First-principles data

crystal, symmetry, system, functional, remark, result, measured
rutile germanium oxide(1 0 1) slab, -, 9.7 Å film, PBEsol, -, electron affinity 5.9 eV, -
ordered In0.5Ga0.5As(11-20) slab, P3m1, 10.3 Å film, HSE06, -, ionization potential 5.4 eV, -
ScInGa2O6, R3, -, PBEsol, -, lattice constant a 5.218 Å; lattice constant c 13.91 Å, -
vanadia(0 1 0) slab, Pmmn, 17.4 Å film, LDA, -, electron affinity 6.0 eV, V2O5 (Pmmn): electron affinity 6.46 eV
orthorhombic platinum silicide(0 1 0) slab, -, 7.2 Å film, revPBE, -, work function 4.8 eV, PtSi (Pnma): work function 4.97 eV
TiIrO4(0 1 0) slab, Cmmm, 12.9 Å film, PBEsol, -, mean distance to the nearest neighbour 1.933 Å; distance between the film's outermost nuclei 12.21 Å; shortest distance between two atoms 1.808 Å, -
MnZn(1 1 0) slab, Pm-3m, 10.4 Å film, LDA, doubtful: it includes the strain energy of another functional's geometry, surface energy 2.0 J/m², -
β-InGaO3(1 0 0) slab, -, 12.9 Å film, PBEsol+D3(BJ), doubtful: it includes the strain energy of another functional's geometry, surface energy 0.9 J/m², -
NbSnS4, P2/m, "2D sheet, 1 layer", PBE+D3(BJ), -, mean distance to the nearest neighbour 2.500 Å; height between the outermost atoms 2.916 Å; lattice constant a 3.505 Å; lattice constant b 6.441 Å, -
rock-salt YN, Fm-3m, "(001) surface, 12.1 Å film", PBEsol, -, ionization potential 3.3 eV, -
La2Al3Ru, R-3m, -, PBE, -, volume 21 Å³ per atom, -
cubic aluminum arsenide, -, "neutral vacant Al site, 54-atom cell, As-rich", PBE+D3, doubtful: it includes the strain energy of another functional's geometry, formation energy 3.0 eV, -